With r2SCAN+U+rVV10 shifted to the HSE06 gap, we obtain for Tl2VI4Cl2 (C2/m) a refractive index at long wavelengths of 2.67, an electronic permittivity of 7.12, a refractive index at 589 nm of 2.33, a birefringence at long wavelengths of 0.230, a birefringence at 589 nm of 0.217 and an onset of direct absorption at 1 per μm of 1.34 eV. Calculations on Fr₄ZrSe₄ (I-42m, no. 121) with r2SCAN+rVV10 shifted to the HSE06 gap yield a refractive index at long wavelengths of 2.05, an electronic permittivity of 4.20, a refractive index at 589 nm of 2.16, a birefringence at long wavelengths of 0.014, a birefringence at 589 nm of 0.015 and a Abbe number of 11. With r2SCAN+rVV10 shifted to the HSE06 gap, we obtain for RbHgPuSe₃ (Cmcm, no. 63) a refractive index at long wavelengths of 2.46, an electronic permittivity of 6.04, a refractive index at 589 nm of 2.85, a birefringence at long wavelengths of 0.230, a birefringence at 589 nm of 0.538 and an onset of direct absorption at 1 per μm of 1.87 eV. Calculations on SrHfSiO₅ (C2/c, no. 15) with r2SCAN shifted to the HSE06 gap yield a refractive index at long wavelengths of 1.78, an electronic permittivity of 3.18, a refractive index at 589 nm of 1.80, a birefringence at long wavelengths of 0.061, a birefringence at 589 nm of 0.065 and a Abbe number of 55. With r2SCAN+U shifted to the HSE06 gap, we obtain for Ca3Mn2Si4O14 (C2/c) a refractive index at long wavelengths of 1.75, an electronic permittivity of 3.06, a refractive index at 589 nm of 1.78, a birefringence at long wavelengths of 0.065, a birefringence at 589 nm of 0.075 and a Abbe number of 39. With r2SCAN shifted to the HSE06 gap, we obtain for YAgSnS₄ (Imma, no. 74) a refractive index at long wavelengths of 2.67, an electronic permittivity of 7.11, a refractive index at 589 nm of 2.78, a birefringence at long wavelengths of 0.073, a birefringence at 589 nm of 0.060 and an onset of direct absorption at 1 per μm of 1.12 eV. Calculations on Mg₂CdP₂ (P3m1, no. 156) with r2SCAN shifted to the HSE06 gap yield a refractive index at long wavelengths of 3.10, an electronic permittivity of 9.62, a refractive index at 589 nm of 3.60, a birefringence at long wavelengths of 0.120, a birefringence at 589 nm of 0.165 and an onset of direct absorption at 1 per μm of 1.84 eV. Calculations on Na2Pb3PuS6 (C2/m) with r2SCAN+rVV10 shifted to the HSE06 gap yield a refractive index at long wavelengths of 2.82, an electronic permittivity of 7.94, a refractive index at 589 nm of 3.01, a birefringence at long wavelengths of 0.186, a birefringence at 589 nm of 0.208 and an onset of direct absorption at 1 per μm of 1.45 eV. Calculations on K₄AgPu₃O₁₂ (Im-3m, no. 229) with r2SCAN shifted to the HSE06 gap yield a refractive index at long wavelengths of 2.22, an electronic permittivity of 4.94, a refractive index at 589 nm of 2.45, an onset of direct absorption at 1 per μm of 2.32 eV, a computed onset above band gap of 0.16 eV and an onset of direct absorption at 10 per μm of 2.45 eV. With r2SCAN+U shifted to the HSE06 gap, we obtain for NaAgMn2Cl6 (R3) a refractive index at long wavelengths of 1.81, an electronic permittivity of 3.26, a refractive index at 589 nm of 1.84, a birefringence at long wavelengths of 0.017, a birefringence at 589 nm of 0.018 and a Abbe number of 37. With r2SCAN+rVV10 shifted to the HSE06 gap, we obtain for GeTeCl (P-1, no. 2) a refractive index at long wavelengths of 3.48, an electronic permittivity of 12.1, a refractive index at 589 nm of 2.75, a birefringence at long wavelengths of 1.855, a birefringence at 589 nm of 0.568 and an onset of direct absorption at 1 per μm of 1.03 eV. Calculations on barium calcium tungsten oxide (R-3, no. 148) with r2SCAN shifted to the HSE06 gap yield a refractive index at long wavelengths of 2.05, an electronic permittivity of 4.20, a refractive index at 589 nm of 2.10, a birefringence at long wavelengths of 0.007, a birefringence at 589 nm of 0.007 and a Abbe number of 28. With r2SCAN shifted to the HSE06 gap, we obtain for scheelite-type potassium tetraoxorhenate(VII) a refractive index at long wavelengths of 1.83, an electronic permittivity of 3.35, a refractive index at 589 nm of 1.87, a birefringence at long wavelengths of 0.004, a birefringence at 589 nm of 0.004 and a Abbe number of 31. Measurements on it find a refractive index of 1.643 (tetragonal, at 589 nm). With r2SCAN shifted to the HSE06 gap, we obtain for CaHPO4 (P1) a refractive index at long wavelengths of 1.62, an electronic permittivity of 2.63, a refractive index at 589 nm of 1.63, a birefringence at long wavelengths of 0.027, a birefringence at 589 nm of 0.027 and a Abbe number of 80. Experimentally, CaHPO4 (monetite, P-1) has a refractive index of 1.614 (at 589 nm, single listed index). Calculations on K₂P₂O₅F₂ (C2/c, no. 15) with r2SCAN shifted to the HSE06 gap yield a refractive index at long wavelengths of 1.47, an electronic permittivity of 2.17, a refractive index at 589 nm of 1.48, a birefringence at long wavelengths of 0.039, a birefringence at 589 nm of 0.040 and a Abbe number of 89. With r2SCAN shifted to the HSE06 gap with spin–orbit coupling, we obtain for NaBiMgCl₆ (P-31c, no. 163) a refractive index at long wavelengths of 1.92, an electronic permittivity of 3.67, a refractive index at 589 nm of 1.99, a birefringence at long wavelengths of 0.064, a birefringence at 589 nm of 0.073 and a Abbe number of 16. With r2SCAN shifted to the HSE06 gap, we obtain for RbCeF₅ (C2/c, no. 15) a refractive index at long wavelengths of 1.60, an electronic permittivity of 2.57, a refractive index at 589 nm of 1.63, a birefringence at long wavelengths of 0.059, a birefringence at 589 nm of 0.064 and a Abbe number of 29. Calculations on SnP2Se3S3 (R3) with r2SCAN+rVV10 shifted to the HSE06 gap yield a refractive index at long wavelengths of 2.77, an electronic permittivity of 7.67, a refractive index at 589 nm of 3.05, a birefringence at long wavelengths of 0.407, a birefringence at 589 nm of 0.344 and an onset of direct absorption at 1 per μm of 1.69 eV. Calculations on Zn₂PAt (I-42d, no. 122) with r2SCAN+rVV10 shifted to the HSE06 gap yield a refractive index at long wavelengths of 2.68, an electronic permittivity of 7.18, a refractive index at 589 nm of 2.96, a birefringence at long wavelengths of 0.057, a birefringence at 589 nm of 0.111 and an onset of direct absorption at 1 per μm of 2.24 eV. Calculations on BaPd₂S₄ (P2₁/m, no. 11) with r2SCAN shifted to the HSE06 gap yield a refractive index at long wavelengths of 2.90, an electronic permittivity of 8.41, a refractive index at 589 nm of 3.62, a birefringence at long wavelengths of 0.149, a birefringence at 589 nm of 0.446 and an onset of direct absorption at 1 per μm of 2.06 eV. Calculations on LiLa4CoO8 (Cmmm) with r2SCAN+U shifted to the HSE06 gap yield a refractive index at long wavelengths of 2.15, an electronic permittivity of 4.61, a refractive index at 589 nm of 2.20, a birefringence at long wavelengths of 0.025, a birefringence at 589 nm of 0.041 and a Abbe number of 27. Calculations on Al₂CrF₉ (P-3m1, no. 164) with r2SCAN+U shifted to the HSE06 gap yield a refractive index at long wavelengths of 1.40, an electronic permittivity of 1.95, a refractive index at 589 nm of 1.40, a birefringence at long wavelengths of 0.003, a birefringence at 589 nm of 0.003 and a Abbe number of 93. Calculations on Na2Ba(SeO3)2 (P-1) with r2SCAN shifted to the HSE06 gap yield a refractive index at long wavelengths of 1.72, an electronic permittivity of 2.96, a refractive index at 589 nm of 1.75, a birefringence at long wavelengths of 0.132, a birefringence at 589 nm of 0.142 and a Abbe number of 38. Calculations on C₁₃H₁₈N₂O (P2₁, no. 4) with r2SCAN+rVV10 shifted to the HSE06 gap yield a refractive index at long wavelengths of 1.70, an electronic permittivity of 2.89, a refractive index at 589 nm of 1.73, a birefringence at long wavelengths of 0.043, a birefringence at 589 nm of 0.048 and a Abbe number of 35.